First-principles data

With PBEsol, we obtain for 33R-SiC (space group R3m) a computed smallest direct gap of 3.051 eV. In experiments on SiC (cubic, F-43m), the smallest direct gap is 6.0 eV (300 K).